Simulation summary

[r2SCAN+rVV10] chromium-doped tetragonal HfO2 (space group P42/nmc) with Cr on 18.8% of its cation sites and compensating vacancies on 4.69% of its O sites, stress-free, one quasi-random Hf26Cr6O61 cell (remark: the tetragonal cell is distorted, and is tetragonal only on average): effective coordination number of Cr = 5.4, mean bond length of Cr = 1.997 Å, effective coordination number of Hf = 6.6, mean bond length of Hf = 2.127 Å, effective coordination number of O = 3.3, mean bond length of O = 2.103 Å
[r2SCAN+rVV10] chromium-doped tetragonal ZrO2 (space group P42/nmc) with Cr on 18.8% of its cation sites and compensating vacancies on 4.69% of its O sites, stress-free, one quasi-random Zr26Cr6O61 cell (remark: the tetragonal cell is distorted, and is tetragonal only on average): effective coordination number of Cr = 5.3, mean bond length of Cr = 1.983 Å, effective coordination number of Zr = 6.7, mean bond length of Zr = 2.144 Å, effective coordination number of O = 3.3, mean bond length of O = 2.113 Å